Computed values

VOF [P41212], (001) surface, 12.1 Å thick film
functional: r2SCAN+D3(BJ)
magnetization M: 0.67 Bohr magnetons per atom

PtNi2Ga [I-4m2], (100) surface, 7.5 Å thick film
functional: r2SCAN
surface energy: 2.03 J/m2

VNi2Si3 [R3m], point defect Ge_Si (site 2 of 3), 1 of 12 replaced
functional: HSE06
substitutional energy: 0.45 eV

GaAl2P2As [Cm], neutral point defect v_P (next to 3 Al and 1 Ga), supercell of 36 atoms
functional: r2SCAN
average nearest-neighbor outward relaxation at the defect site: -0.166 Å
maximum atomic displacement in the host lattice: 0.402 Å

CaMg6Cu6 [P6/mmm], neutral point defect Ca_Mg (14-fold site), supercell of 39 atoms
functional: LDA
DOS within ~0.4 eV of EF: 0.405 states/eV per atom

BaAg2SnS2Se2 [C2], point defect Te_Se, 1 of 8 replaced
functional: r2SCAN
unit-cell parameter a: 10.90 Å
b-axis length: 7.435 Å
c lattice constant: 7.037 Å
average nearest-neighbor distance at the 2-coordinate dopant site: 2.707 Å
relative variation of the volume per atom: 1.434 %

CaLaS2, (110)-oriented film, ≈12-Å-thick layer, film plane {100} in the underlying cubic frame, outermost Ca exchanged for Mg
functional: HSE06
work function φ: 2.39 eV

VWSn [I4/mmm], (110) surface, 4.5 Å thick film
functional: PET-OMat-S (machine-learned potential)
surface energy: 1.73 J/m2